Calculated properties

With r²SCAN ΔSCF on r²SCAN+rVV10 geometries, we obtain for a Si atom (in C2H6ClSi; bonded to 2 C and Cl, and to O of the surface) of the adsorbed product of the step O-H* + SiMe3Cl → O-SiMe2Cl* + CH4 on am-SiO2 with a surface OH concentration of 4.1 per nm² (adsorbed at a surface density of 0.69 × 10¹⁴ per cm²) (remark: its lab check passed, but had no case like this; one small patch, and a learned potential made the glass; the surface is metastable, as it has a lower form; the product may have lower forms) a BE(Si 2p3/2) relative to E_vac of the surface prior to adsorption (single-line experimental calibration) of 107.83 eV, a silicon 2p3/2 core-electron binding energy shift (ΔCEBE) from the same level in the substrate of -1.03 eV, a Si 2p3/2 initial-state shift vs. the substrate line of -0.86 eV and a final-state relaxation term in BE(Si 2p3/2) − BE(substrate Si 2p3/2) of -0.17 eV.
With PBEsol ΔSCF on r²SCAN+rVV10 geometries, we obtain for a surface Si atom (bonded to H and 2 Si, and to C of the adsorbate; 0.1 Å above the adsorbate-free surface's top heavy atom) beside reacted COS (inserted into a surface Si-Si bond) on (2×1)-reconstructed Si(100) surface with each dimer atom capped by one H (adsorbed at a surface density of 0.85 × 10¹⁴ per cm²) (remark: its lab check passed, but had no case like this; other products may be lower) a BE(Si 2p3/2) relative to E_vac of the surface prior to adsorption (single-line experimental calibration) of 104.39 eV and a silicon 2p3/2 core-electron binding energy shift (ΔCEBE) from the same level in the substrate of 0.40 eV.
With r²SCAN ΔSCF on r²SCAN+rVV10 geometries, we obtain for a surface Si atom (bonded to 4 Ni and Si, and to Al of the adsorbate; 0.1 Å above the adsorbate-free surface's top heavy atom; one of 2 alike) beside reacted AlMeCl2 (split into AlCl2 (on Ni and Si) and CH3 (on Si)) on clean (010) face of orthorhombic NiSi (Pnma, shortest axis b) (adsorbed at a surface density of 0.89 × 10¹⁴ per cm²) (remark: its lab check passed, but had no case like this; the thin slab distorts; the surface is metastable, as it has a lower form; other products may be lower) a Si 2p3/2 core-level binding energy (CLBE, Fermi-level reference, aligned to one measured peak) of 98.66 eV, a silicon 2p3/2 core-electron binding energy shift (ΔCEBE) from the same level in the substrate of -0.91 eV, a Si 2p3/2 initial-state shift vs. the substrate line of -0.75 eV and a final-state relaxation term in BE(Si 2p3/2) − BE(substrate Si 2p3/2) of -0.16 eV.
With RPBE ΔSCF on r²SCAN+rVV10 geometries, we obtain for a Si atom (in H4NSi3; bonded to H and N, and to O and Ir of the surface) of reacted trisilylamine (split into H4NSi3 (on Ir and O) and 5 × H (on Ir)) on Ir(111) surface with a 1/4 ML (2×2) oxygen overlayer in fcc hollow sites (adsorbed at a surface density of 0.98 × 10¹⁴ per cm²) (remark: its lab check passed, but had no case like this; other products may be lower) a Si 2p3/2 core-level binding energy (CLBE, Fermi-level reference, aligned to one measured peak) of 100.38 eV.
With PBEsol ΔSCF on r²SCAN+rVV10 geometries, we obtain for a surface Si atom (bonded to 2 Si and 4 Ti, and to W of the adsorbate; 0.2 Å below the adsorbate-free surface's top heavy atom; one of 2 alike) beside intact adsorbed WF6 on pristine C54 TiSi2(001) (adsorbed at a surface density of 0.64 × 10¹⁴ per cm²) (remark: its lab check passed, but had no case like this; the thin slab distorts; the surface is metastable, as it has a lower form; at best metastable, as a reacted form is lower) a Si 2p3/2 core-level binding energy (CLBE, Fermi-level reference, aligned to one measured peak) of 99.15 eV and a silicon 2p3/2 core-electron binding energy shift (ΔCEBE) from the same level in the substrate of 0.00 eV.
Calculations on a surface Si atom (bonded to 5 N; 3.0 Å below the adsorbate-free surface's top heavy atom) beside reacted benzaldehyde (inserted into a surface Si-N bond) on amorphous Si3N4 surface with 4.3 NH2 and 4.3 NH groups per nm² (adsorbed at a surface density of 0.86 × 10¹⁴ per cm²) with HSE06 ΔSCF on r²SCAN+rVV10 geometries (remark: its lab check passed, but had no case like this; one small patch, and a learned potential made the glass; the surface is metastable, as it has a lower form; other products may be lower) yield a BE(Si 2p3/2) relative to E_vac of the surface prior to adsorption (single-line experimental calibration) of 105.69 eV and a silicon 2p3/2 core-electron binding energy shift (ΔCEBE) from the same level in the substrate of 0.42 eV.
With HSE06 ΔSCF on r²SCAN+rVV10 geometries, we obtain for a surface Si atom (bonded to Si and 2 Ge, and to O of the adsorbate; level with the adsorbate-free surface's top heavy atom) beside reacted acetylacetone (enol) (turned into C5H9O2 (with H from the slab, on Si)) on Si0.5Ge0.5(100)-2×1 with 1 ML of H (one on every dimer atom) (adsorbed at a surface density of 0.82 × 10¹⁴ per cm²) (remark: one random arrangement of the alloy; other products may be lower) a BE(Si 2p3/2) relative to E_vac of the surface prior to adsorption (single-line experimental calibration) of 104.85 eV and a silicon 2p3/2 core-electron binding energy shift (ΔCEBE) from the same level in the substrate of 0.85 eV.
Calculations on a surface Si atom (bonded to 3 Co and 2 Si, and to N of the adsorbate; 0.1 Å above the adsorbate-free surface's top heavy atom) beside intact adsorbed Sn(NMe2)4 on adsorbate-free (111) surface of CoSi2 with Si/Co/Si as its top three atomic layers (adsorbed at a surface density of 0.91 × 10¹⁴ per cm²) with RPBE ΔSCF on r²SCAN+rVV10 geometries (remark: its lab check passed, but had no case like this; partly dissociated, with a bond stretched by over 18%; at best metastable, as a reacted form is lower) yield a Si 2p3/2 core-level binding energy (CLBE, Fermi-level reference, aligned to one measured peak) of 99.60 eV and a silicon 2p3/2 core-electron binding energy shift (ΔCEBE) from the same level in the substrate of 0.10 eV.
With RPBE ΔSCF on r²SCAN+rVV10 geometries, we obtain for a Si atom (bonded to 3 H, and to 3 Ru of the surface) of intact adsorbed SiH3 on 0.25 ML O(hcp)/Ru(0001)-(2×2) (adsorbed at a surface density of 0.99 × 10¹⁴ per cm²) (remark: its lab check passed, but had no case like this; at best metastable, as a reacted form is lower) a Si 2p3/2 core-level binding energy (CLBE, Fermi-level reference, aligned to one measured peak) of 99.47 eV.
With RPBE ΔSCF on r²SCAN+rVV10 geometries, we obtain for a Si atom (in C6H15NSi; bonded to H and N, and to 2 Ru and Al of the surface) of reacted SiH3(NiPr2) (split into C6H15NSi (on Al and Ru) and 2 × H (on Ru)) on RuAl(110) (clean surface) (adsorbed at a surface density of 1.00 × 10¹⁴ per cm²) (remark: its lab check passed, but had no case like this; other products may be lower) a Si 2p3/2 core-level binding energy (CLBE, Fermi-level reference, aligned to one measured peak) of 99.81 eV.
Calculations on a Si atom (bonded to 2 F, and to O of the surface) of intact adsorbed SiF2 on hydroxylated α-Al2O3(0001), with 15.3 bridging OH per nm² (coverage 0.73 per nm²) with HSE06 ΔSCF on r²SCAN+rVV10 geometries (remark: its lab check passed, but had no case like this) yield a BE(Si 2p3/2) relative to E_vac of the surface prior to adsorption (single-line experimental calibration) of 106.27 eV.